Calculated properties

Q: What does B2GP-PLYP-D3(BJ)//ωB97X-D3(BJ) give for gaseous SiHBr (name: bromosilylene)?
A: The vertical ionization energy is 9.22 eV and the adiabatic ionization energy is 8.88 eV.